Calculated properties

FeCo4Ga5 (P4/mmm), (110) surface, 8.0 Å film by r2SCAN (remark: doubtful: it includes the strain energy of another functional's geometry) -> γ_surf 1.32 J/m^2
IrZrP(10-10) slab (P-62m), 11.0 Å thick by r2SCAN+SOC -> work function φ 3.20 eV
HgCsBrICl (P21/m) by r2SCAN -> mean nearest-neighbour (NN) separation for iodine 2.760 Å, mean nearest-neighbour (NN) separation for chlorine 2.492 Å
Co8Al3Si5 (P1) by N12 -> net magnetic moment μ 0.17 Bohr magnetons per atom
TiCa4N4 (P-1), substitutional P on the N site (P_{N}) (site 2 of 4), 1 out of 16 by HSE06 -> lattice parameter along the a axis 6.003 Å, b-axis length 5.970 Å, lattice parameter c 9.348 Å, average distance from the impurity site to its closest neighbour 2.378 Å, volume change per atom 3.653 %
gillardite (H6Cu3NiO6Cl2) by r2SCAN -> maximum local spin moment 1.699 μB
AuRbO (I4/mmm) by optB88-vdW -> G_VRH 16.09 GPa, Young's modulus (Voigt–Reuss–Hill average) 42.21 GPa, C11 63.40 GPa, C12 29.82 GPa, C13 19.14 GPa, C33 73.76 GPa
Sn2HfS6, substitutional Bi on the Sn site (Bi_{Sn}) in a sheet, 1 out of 8 by LDA (remark: doubtful) -> work function φ 6.76 eV
La4InGa3 (R-3m), (11-20) surface, 13.3 Å film by r2SCAN (remark: doubtful: the cell's symmetry or starting geometry may have kept it from a lower structure) -> extent of the slab's atomic coordinates along the surface normal 11.13 Å
TiLu2MgO6 (R-3) by MACE-MPA-0 (machine-learned potential) -> C44 62.68 GPa, isotropic Poisson ratio (VRH) 0.262, polycrystalline longitudinal sound velocity 5.510 km/s, polycrystalline transverse sound velocity 3.131 km/s, Θ_D (elastic) 454.9 K
Mo6SrSe8 (R-3) by r2SCAN -> N(E) within ~0.4 eV of E_F 0.379 states/eV per atom
epsilon-CoSi, substitutional Bi on the Co site (Bi_{Co}), 1 out of 16 by OFR2 -> ΔE_sub 8.24 eV
UN2(111) slab (Fm-3m), 15.1 Å thick by PBEsol -> γ_surf 1.21 J/m^2
ZnAuTi4C2 (P-6m2), substitutional B on the C site (B_{C}), 1 out of 8 by PBEsol -> N(E) within ~0.4 eV of E_F 0.736 states/eV per atom
V3HfC4 (R-3m), neutral Hf-on-vanadium antisite (Hf_{V}) (site 1 of 2), 32-atom supercell, referenced to the pure elements by r2SCAN+SOC (remark: doubtful: it includes the strain energy of another functional's geometry) -> defect formation enthalpy ΔH_f -0.44 eV
IrSrGe3 (Fmm2) by SCAN -> N(E) within ~0.4 eV of E_F 0.359 states/eV per atom